{"compound": "SiO2", "space_group": "I-4", "system": "(110) surface, 18.5 Å film", "method": "BKS (force field)", "remark": "doubtful", "surface formation energy [J m⁻²]": 2.5, "experiment": "SiO2 (phase not stated): mean surface energy = 0.307 J/m² (silica)"}
{"compound": "Si4CGe3", "space_group": "P1, No. 1", "method": "DFT (PBE)", "average DOS within approximately ±0.4 eV of the Fermi level [states/eV per atom]": 0.097}
{"compound": "(11-20) BaPtSb surface", "space_group": "P-6m2, No. 187", "system": "11.3 Å film", "method": "DFT (PBEsol)", "mean nearest-neighbour distance [Å]": 2.860, "z_max − z_min of the slab's atomic positions [Å]": 9.551, "minimum nearest-neighbour distance [Å]": 2.558}
{"compound": "(100) Mn2AlB2 MAB phase surface", "space_group": "Cmmm, No. 65", "system": "10.1 Å film", "method": "PET-OMat-S (machine-learned potential)", "surface formation energy [J m⁻²]": 3.0}
{"compound": "ZrTiSi2", "space_group": "Pmc21", "method": "PET-OMat-S (machine-learned potential)", "bulk modulus B [GPa]": 140}
{"compound": "(100) InBi surface", "space_group": "P4/nmm, No. 129", "system": "7.3 Å film", "method": "DFT (PBEsol)", "work function [eV]": 4.0}
{"compound": "AlGaSbAs", "space_group": "Pmm2, No. 25", "method": "PBEsol+D3(BJ)", "mean atomic volume [Å³/atom]": 25}
{"compound": "GeSiN2O", "space_group": "P21", "system": "S substituting for N (next to 1 Ge and 2 Si), 12.5% S", "method": "DFT (PBE)", "computed widest band gap in the vicinity of the Fermi level [eV]": 1.507, "computed E_gap (HOMO-LUMO) [eV]": 0.452}
{"compound": "BaCaTiRuO6", "space_group": "Pmmm, No. 47", "method": "DFT (r2SCAN)", "average DOS within approximately ±0.4 eV of the Fermi level [states/eV per atom]": 0.349, "G_VRH [GPa]": 87.81, "Hill-averaged Young's modulus [GPa]": 228.4}
{"compound": "cubic Ag2O", "space_group": "Pn-3m, No. 224", "system": "F-for-O substitution, 1 in 8", "method": "PBE+D3", "remark": "doubtful: it includes the strain energy of another functional's geometry", "substitution energy [eV]": -0.4}
{"compound": "CdPd7Si4", "space_group": "P1, No. 1", "system": "close pair", "method": "DFT (r2SCAN)", "remark": "doubtful: the cells may differ in a second way, such as a distortion that only some of them made, so their differences needn't come from the stated change", "shortest Cd···Cd pair distance d_min [Å]": 2.824}
{"compound": "GeSi2", "space_group": "P3m1, No. 156", "system": "neutral vacancy on the Si sublattice (site 4 of 8), 48-atom cell, Ge-rich", "method": "DFT (r2SCAN)", "remark": "doubtful: it includes the strain energy of another functional's geometry", "formation energy [eV]": 3.0}
{"compound": "In3GaP3As", "space_group": "Pm, No. 6", "method": "DFT (PBE)", "mixing energy relative to In4P3As and Ga4P3As in the Amm2 structure [meV per atom]": 22.07}
{"compound": "GaAl4P3As2", "space_group": "Imm2", "system": "(100) surface, 4.0 Å film", "method": "DFT (PBE)", "ionization potential [eV]": 5.8}
{"compound": "(10-10) LaY surface", "space_group": "P63/mmc, No. 194", "system": "6.4 Å film", "method": "DFT (r2SCAN)", "average DOS within approximately ±0.2 eV of the Fermi level [states/eV per atom]": 1.549}
{"compound": "Al3Ge", "space_group": "P63/mmc, No. 194", "method": "DFT (PBE)", "formation energy from the elements [eV/atom]": 0.1}
{"compound": "Tl2ZnICl3", "space_group": "P21, No. 4", "method": "PBE0", "computed energy gap [eV]": 5.2}
{"compound": "ordered GeS0.5Se1.5", "space_group": "C2, No. 5", "system": "P-for-Se substitution (site 1 of 2), under +2% of biaxial strain in the (100) plane ({001} on the underlying tetragonal axes), 1 in 18", "method": "HSE06@PBE", "remark": "doubtful", "computed widest band gap in the vicinity of the Fermi level [eV]": 1.446}
{"compound": "rock-salt MgS", "space_group": "Fm-3m", "system": "neutral Mg vacancy, 54-atom cell, Mg-rich", "method": "DFT (r2SCAN)", "formation energy [eV]": 6.0}
{"compound": "Nb2TiC3", "space_group": "C2/m", "system": "Cl substituting for C (site 1 of 2), 1 in 15", "method": "DFT (PBE)", "substitution energy [eV]": 1.6}
{"compound": "hexagonal CdH2O2", "system": "free-standing 2D crystal, 3 layers", "method": "rev-vdW-DF2", "energy of cleavage [J m⁻²]": 0.5}
{"compound": "(11-20) InAlPBi surface", "space_group": "R3m, No. 160", "system": "6.5 Å film", "method": "SevenNet-0 (machine-learned potential)", "surface formation energy [J m⁻²]": 0.4}
{"compound": "HgZnSe2", "space_group": "P3m1", "system": "(11-20) surface, 8.3 Å film", "method": "DFT (PBE)", "ionization potential [eV]": 5.6}
{"compound": "(110) ordered CuIn0.5Al1.5 surface", "space_group": "Fmm2, No. 42", "system": "8.8 Å film", "method": "DFT (PBE)", "mean nearest-neighbour distance [Å]": 2.549, "z_max − z_min of the slab's atomic positions [Å]": 7.268, "minimum nearest-neighbour distance [Å]": 2.464}
{"compound": "(001) rock-salt ZrN surface", "system": "11.5 Å film", "method": "DFT (PBE)", "mean nearest-neighbour distance [Å]": 2.250, "z_max − z_min of the slab's atomic positions [Å]": 9.304, "minimum nearest-neighbour distance [Å]": 2.179}
{"compound": "Al7GaTe2Se2S4", "system": "free-standing 2D crystal", "method": "DFT (PBE)", "mean nearest-neighbour distance [Å]": 2.395, "height difference Δz between the highest and lowest atoms [Å]": 5.133, "lattice parameter a [Å]": 7.550, "unit-cell edge length b [Å]": 13.00, "average distance between Al and its 4 nearest neighbours [Å]": 2.478, "average distance between Ga and its 4 nearest neighbours [Å]": 2.554}
{"compound": "PtPdTe4", "space_group": "P21/c", "system": "(001) surface, 9.8 Å film", "method": "LAK", "remark": "doubtful: it includes the strain energy of another functional's geometry", "surface formation energy [J m⁻²]": 0.0}
{"compound": "HfSnO4", "space_group": "Cmmm", "system": "(100) surface, 6.8 Å film", "method": "MS2", "ionization potential [eV]": 7.8}
{"compound": "HfNiSi", "system": "(110) film, about 10 Å thick (on the ordered crystal's own axes), with Pd for the outermost Hf", "method": "DFT (PBEsol)", "computed energy gap [eV]": 0.0}
{"compound": "(100) CeIr2P2 surface", "space_group": "P4/nmm, No. 129", "system": "8.2 Å film", "method": "rSCAN", "computed energy gap [eV]": 0.0}
{"compound": "ScNbS2Se2", "space_group": "P3m1", "system": "neutral Sc vacancy, 24-atom cell", "method": "DFT (LDA)", "average DOS within approximately ±0.4 eV of the Fermi level [states/eV per atom]": 0.652}
{"compound": "(110) ordered Mg0.75Zn0.25S surface", "space_group": "P4/mmm, No. 123", "system": "10.2 Å film", "method": "RPBE", "electron affinity χ [eV]": 3.2}